First-principles data

## Mg2SiTe4 (space group I-42m), As dopant on a Te site, 1 out of 20
r2SCAN results
total magnetization of the cell: 1 μ_B
highest spin magnetic moment among all atomic sites: 0.369 μ_B

## ordered Hf0.5Ti0.5FeIrGa (space group P-4m2)
PBEsol+DMFT results
max. long-lived d moment (PM state): 0.138 μ_B
maximum instantaneous local moment of a d shell: 1.667 μ_B

## ordered Ga0.75Al0.25P0.25Sb0.75 (space group Pmm2), neutral Sb on the Al site, 32-atom cell, chemical potentials of the pure elements
r2SCAN results
defect formation energy: 1.8 eV

## (1 1 0)-oriented CoV8 surface (space group I4/mmm), 18.5 Å thick film
PBEsol results
surface formation energy: 3.0 J m⁻²

## PdAu3 (space group P63/mmc)
MS0 results
DOS near EF (about ±0.2 eV): 0.329 states/eV per atom

## MnCr2TeO8 (space group Cmmm), (100) surface, 9.5 Å film
HSE06 results
remark: not the ground state; doubtful: it includes the strain energy of another functional's geometry
surface formation energy: 1.4 J m⁻²

## (11-20)-oriented BaIrO6Sb surface (space group P312), 10.6 Å thick film
GAM results
ionization potential (IP): 5.3 eV

## (10-10)-oriented AlTi2 surface (space group P-62m), 8.7 Å thick film
PBEsol results
surface formation energy: 1.9 J m⁻²

## ordered HfS0.25Se0.75Te (space group Pm)
r2SCAN+D3(BJ) results
lattice parameter a: 6.658 angstrom
lattice parameter b: 3.852 angstrom
cell length c: 13.12 angstrom

## (1 1 0)-oriented AgCo5Ti4 surface (space group P4/mmm), 6.3 Å thick film
BEEF-vdW results
DOS near EF (about ±0.2 eV): 0.796 states/eV per atom

## (1 0 0)-oriented AgAlCd2Se4 surface (space group I-42m), 12.0 Å thick film
HSE06 results
computed direct band gap: 1.951 eV

## Co4Hf5Pd (space group P4/mmm), neutral Pd on the Hf site (site 1 of 3), 40 atoms per supercell
r2SCAN+rVV10 results
remark: doubtful
total magnetization of the cell: 12.76 μ_B

## NaCl-type NpTe
r2SCAN results
DOS near EF (about ±0.4 eV): 1.673 states/eV per atom
spin polarization near the Fermi level: 73.99 %
highest spin magnetic moment among all atomic sites: 4.111 μ_B

## (11-20)-oriented ordered In0.6Al0.4P0.8Sb0.2 surface (space group R3m), 8.3 Å thick film
HSE06 results
electron affinity (EA): 3.8 eV

## Al5AsSb4 (space group Imm2), (100) surface, 6.4 Å film
r2SCAN+rVV10 results
remark: doubtful: it includes the strain energy of another functional's geometry
surface formation energy: 0.8 J m⁻²

## orthorhombic BaSi2 (space group Pnma), Ti substituting for Si (site 2 of 3), 1 in 16
PBEsol results
remark: doubtful: the moment doesn't fit the electron count, so bands are partly filled on this k-mesh
total magnetization of the cell: 1.5 μ_B
highest spin magnetic moment among all atomic sites: 0.836 μ_B